Simulation summary

bare Mo(110), surface Mo atom (bonded to 10 Mo, and to Cl and Ti of the adsorbate; 0.1 Å below the adsorbate-free surface's top heavy atom; one of 2 alike) beside intact adsorbed TiCl4, coverage 0.89 per nm²
functional: r2SCAN+rVV10
remark: partly dissociated, with a bond stretched by over 18%; at best metastable, as a reacted form is lower
minimum Mo–Mo bond length: 2.61 angstrom
d_max(Mo–Mo): 3.19 angstrom
bond length between surface Mo and adsorbate Cl: 2.53 angstrom
bond length between surface Mo and adsorbate Ti: 2.56 angstrom